Simulation summary

Compound	Space group	Case	Method	Remark	Result
Mg5AgZn2	I4/mcm	Cd substituting for Zn, 12.5% Cd	LDA	-	density of states within about 0.4 eV of the Fermi level 0.334 states/eV per atom
TiPd4Al3	R-3m	-	r²SCAN	-	density of states within about 0.4 eV of the Fermi level 0.487 states/eV per atom
Hf4AuGeN2	P-6m2	Ga_Au, substitution level 1/4	TASK	doubtful	density of states within about 0.4 eV of the Fermi level 0.328 states/eV per atom
KEuSiS4	P21/m	V_Si⁰, 28-atom simulation cell	HSE	-	density of states within about 0.4 eV of the Fermi level 0.174 states/eV per atom; spin polarisation near the Fermi level 86.52 %; net spin moment of the cell 24 μB; largest spin moment on one atom 6.506 μB